DD-PBE0 on HSE06 geometries gives the complex formed by Al incorporated on the Hf sublattice and W incorporated on the Hf sublattice (Al_Hf–W_Hf) in monoclinic HfO2 (charge 0, spin 1/2, about C1 symmetry, nucleus: W with 7 O at 1.93 to 2.20 Å, part of the defect and with the most spin) a local spin population from Voronoi analysis of 0.742 electrons.
HSE06 hybrid DFT gives the complex formed by Cl incorporated on the C sublattice and F at an interstitial site (Cl_C–F_i) in 4H-CSi (4H polytype, charge -1, spin 1/2, on the hexagonal site of C, about C1 symmetry, nucleus: Si with 4 C at 1.88 to 1.90 Å and 1 Si at 2.64 Å, 2.64 Å from the atom with the most spin) a local spin population from Voronoi analysis of 0.056 electrons, a PAW-sphere p spin population of the atom of 0.002 electrons and an atomic d spin population ρd (PAW sphere) of 0.015 electrons.
r²SCAN on HSE06 geometries predicts that Ga on Si's site next to Te on Si's site in diamond cubic Si (Fd-3m) (charge 0, spin 1/2, about C3v symmetry, nucleus: Te with 3 Si at 2.61 to 2.62 Å and 1 Ga at 2.72 Å, part of the defect, 2.61 Å from the atom with the most spin) (remark: the cell is far too small for this state; sensitive to the k-mesh) has a local spin population from Voronoi analysis of 0.020 electrons.
r²SCAN on HSE06 geometries predicts that the complex formed by F incorporated on the O sublattice and Y incorporated on the Zr sublattice (F_O–Y_Zr) in HfO4Zr (#7) (polar orthorhombic phase, Hf and Zr in alternate (001) planes, charge +1, spin 1/2, on the O site with 1 Hf and 2 Zr at a mean 2.11 Å, about C1 symmetry, nucleus: Hf with 7 O at 2.09 to 2.24 Å, 2.12 Å from the atom with the most spin) (remark: a lower, rearranged state exists) has a local spin population from Voronoi analysis of -0.011 electrons.